Compound & Space group & System & Theory & Remark & Result & observed \\
\hline
TiCo$_{3}$N & Pm$\bar{3}$m & - & LDA & - & near-Fermi-level density of states (DOS, window half-width ≈ 0.4 eV) 1.179 states/eV per atom; spin polarisation of the electronic states near the Fermi level -8.21 %; max. atomic spin moment m$_{s}$ 0.635 μ_B & - \\
Cu & Fm-3m & (110) surface, 14.2 Å film & PBE & - & calculated band gap 0.00 eV & bulk Cu (Fm-3m): band gap = 0 eV (a metal, no gap) \\
GeSi$_{14}$C & P3m1 & - & GFN1-xTB (tight binding) & - & near-Fermi-level density of states (DOS, window half-width ≈ 0.4 eV) 0.098 states/eV per atom & - \\
HfZrSe$_{2}$Te$_{2}$ & P3m1 & arsenic-on-selenium substitution (next to 3 Hf), 1/8 substitution & r²SCAN+D3(BJ) & - & substitution energy E$_{sub}$ 1.73 eV & - \\
WMoSe$_{2}$Te$_{2}$ & - & 2D sheet & r2SCAN & - & calculated band gap 1.36 eV & - \\
GaAlN$_{2}$ & P3m1 & zinc-on-aluminum substitution (site 2 of 3), x_Zn = 16.7% & r2SCAN & - & a-axis length 3.139 angstrom; c-axis lattice parameter 15.48 angstrom; average bond length at the dopant site (4 nearest neighbors) 1.988 angstrom; relative change in volume per atom 0.939 % & - \\
MoSeTe & R3m & 2D sheet, 1-layer & PBE+D3(BJ) & doubtful & ionization potential 4.74 eV & - \\
BaSb$_{2}$O$_{6}$(11$\bar{2}$0) surface & P$\bar{3}$1m & film 5.4 angstroms in thickness & MACE-MPA-0 (machine-learned potential) & - & surface energy per unit area 0.85 J m⁻² & - \\